Computed values

* scandium zirconium titanium carbide (Sc₂Zr₆TiC₉) (space group P3̄1m, #162), spin-orbit: if heavy: r2SCAN phonon-limited resistivity at 300 K along the best direction in r2SCAN, with any correction for spin-orbit coupling 12.03 μΩ cm, ratio of the highest to the lowest resistivity by direction in r2SCAN, with any correction for spin-orbit coupling 1.01, phonon-limited resistivity at 77 K by Ziman's formula in r2SCAN, with any correction for spin-orbit coupling 0.54 μΩ cm, rise of the phonon-limited resistivity with temperature at 300 K 0.507 % per K, Drude lifetime of the electrons at 300 K in r2SCAN, with any correction for spin-orbit coupling 19.1 fs, plasma energy in r2SCAN, with any correction for spin-orbit coupling 4.60 eV
* cobalt vanadium oxide (CoVO₄) (space group P2/c, #13): r2SCAN+U volume 9.0 Å³/atom
* ScZrN2 (space group R-3m), spin-orbit: if heavy: r2SCAN phonon-limited resistivity at 300 K along the best direction in r2SCAN, with any correction for spin-orbit coupling 12.97 μΩ cm, ratio of the highest to the lowest resistivity by direction in r2SCAN, with any correction for spin-orbit coupling 1.08, phonon-limited resistivity at 77 K by Ziman's formula in r2SCAN, with any correction for spin-orbit coupling 0.72 μΩ cm, rise of the phonon-limited resistivity with temperature at 300 K in r2SCAN, with any correction for spin-orbit coupling 0.476 % per K, Drude lifetime of the electrons at 300 K in r2SCAN, with any correction for spin-orbit coupling 8.6 fs, plasma energy in r2SCAN, with any correction for spin-orbit coupling 6.55 eV
* lutetium bismuth titanium oxide (Lu₂Bi₂Ti₃O₁₂) (space group P2₁/c, #14): r2SCAN+U bulk modulus 135 GPa
* TlBiTe2 (space group R-3m): r2SCAN+rVV10 magnetic moment 0.00 μB/atom
* NaSiB₃ (space group R3̄m, #166): Meep, on r2SCAN with the gap of HSE06 wire-grid extinction ratio at 248 nm 41.5 dB, wire-grid transmittance at 248 nm 20 %
* zirconium nitride (Zr₈N₇) (space group Fm3̄m, #225), spin-orbit: if heavy: anisotropic Eliashberg theory in r2SCAN superconducting temperature by anisotropic Eliashberg theory in r2SCAN, with any correction for spin-orbit coupling 9.2 K
* tantalum molybdenum nitride (TaMo₄N₃) (space group P6̄m2, #187): r2SCAN, with independent particles film's extinction coefficient k at 365 nm 2.74, film's refractive index n at 365 nm 3.43